First-principles data

We ran RPA+rSE@PBEsol//r2SCAN+rVV10 on NH3 on unpassivated hexagonal La2O3(0001) (molecular adsorbate, areal density 0.83 nm⁻²) (remark: not checked against measurements) and found that its adsorption energy E_ads (negative = exothermic) is -0.66 eV.

When a near-interface N dangling bond back-bonded to two Si for Si3N4 on polar GaN faces (1.8 Å into the amorphous Si3N4 from interface 2, the N face, (000-1), of GaN against Si3N4, total charge 0, reaction: among the atoms of N• + H2, a step that breaks N-H and N-H and forms N-H) is calculated with LC-ωPBE (remark: one path at one site in one model; an end point may not be fully relaxed; not checked against measurements), the reaction energy referenced to isolated reactants, with the products fully separated is -0.34 eV.

We ran r2SCAN+rVV10 on r2SCAN geometries on an extra Al atom in amorphous SiO2 with one OH group to six Si (charge +2, Fermi level at mid-gap, mean over cells' lowest sites) (remark: not checked against measurements; the glass is a bond-switching model) and found that its solution energy referenced to bulk Al is 1.78 eV and its insertion energy relative to an isolated Al atom is -1.96 eV.

We ran HSE06 on r2SCAN geometries on a Ga atom (bonded to 5 O; 3.12 Å from the defect) at interstitial H (charge -1; as a hydroxyl; nearest metals In at 2.6 Å, In at 2.7 Å, Ga at 2.8 Å, In at 2.8 Å and In at 3.0 Å) in amorphous InGaZnO4 generated with a cooling rate of 270 K/ps (remark: such values missed their lab check; a learned potential made the glass; metals trap two of the electrons, and in HSE06 such forms are almost never as stable as charge +1; includes a lasting rearrangement of the glass) and found that its C_Q(⁷¹Ga) is -17.9 MHz.

We ran r2SCAN molecular dynamics on the recoil ejection of NH from the surface of β-Si3N4(0001) covered with NH2 (6.0 nm⁻²) and NH (6.0 nm⁻²) (one run with NH recoiling as a unit at an initial 11.26 eV along the outward normal, bound to the surface by 2 N–Si bonds, its N starting 2.35 Å below the uppermost atom, 1.50 nm² supercell at 0 K) and found that its potential energy gain after 71.56 fs is 9.63 eV, its potential energy gain after 98.56 fs is 8.38 eV and its potential energy gain after 124.04 fs is 8.03 eV.

When the gas-phase dissociation BuPO3H2 → CH3CH2CH2CH2P(O)OH + OH (parent molecule: butylphosphonic acid) is calculated with CCSD(T)//ωB97X-D3(BJ) (remark: not checked against measurements), the bond dissociation energy at 0 K is 5.15 eV.

When dissociation of adsorbed SiHCl3 into adsorbed SiHCl2 and an adsorbed Cl atom on Si-terminated PtSi(011) (axes b < a < c) is calculated with rev-vdW-DF2 (remark: the saddle is mainly another motion than the bond's breaking), the Si-Cl bond length in the transition state (breaking bond) is 2.13 Å, the transition-state imaginary-mode wavenumber with immobile slab atoms, sign dropped is 92 cm-1, the transition-state net Bader charge of the adsorbate is -0.26 e and the zero-point energy correction to the forward activation energy is -0.02 eV.

When gaseous CH3CH2CH2N(CH3)CH3 is calculated with PBE0-D3(BJ), the electric dipole moment is 0.48 D, the highest occupied molecular orbital (HOMO) level is -6.15 eV, the calculated HOMO-LUMO gap is 5.99 eV, the E_ZPE is 466.0 kJ/mol and the S⦵ at 298 K is 360 J/(mol K).

When OH adlayer on Al-terminated Al3Ta(110) (slab cell with a surface area of 1.4 nm²) is calculated with rev-vdW-DF2 (remark: the surface itself rearranges; at best metastable in rev-vdW-DF2; lies above a mixture of thinner and denser layers in rev-vdW-DF2; may be far too high, as forms that rebuild the surface were set aside), the eΦ at an adsorbate coverage of 17.2 per nm² is 2.39 eV and the average net Bader charge on each adsorbate at 17.2 nm^-2 is -0.88 e.

When an isolated neutral I–Tl atom pair (lowest state found, classical two-body scattering using the repulsive portion of V(R), COM collision energy) is calculated with scalar-relativistic Hartree-Fock (remark: not checked against measurements), the momentum-transfer cross section at 100 eV is 6.18 Å², the momentum-transfer cross section at 300 eV is 4.05 Å², the momentum-transfer cross section at 1000 eV is 2.36 Å² and the momentum-transfer cross section at 3000 eV is 1.31 Å².

We ran r2SCAN meta-GGA on Ir_Al-V_Al pair in Al3Ir intermetallic (P6_3/mmc) (remark: not checked against measurements; a lower path may exist; a lower form of the defect may exist; the crystal distorts easily, so it may depend on the cell) and found that its activation volume of migration along the c axis is 6.0 Å3, its ν* (Vineyard), ∥ c is 5.9 THz and its modulus of the saddle-point imaginary phonon frequency for c-axis migration is 2.5 THz.

When the band of the O-C stretch of CH3 bonded to O (mixed with the Si-O stretch of O bonded to C and Si; skeletal bend at Si bonded to four O; 8 modes per cell) on low-cristobalite SiO2(101) (OCH3 coverage: 4.9 nm⁻²) (1.6 nm² per periodic cell) is calculated with DFT (PBEsol) (remark: not checked against measurements; rough, from few k-points), the total in-plane IR intensity per cell (both components added) is 210 km/mol.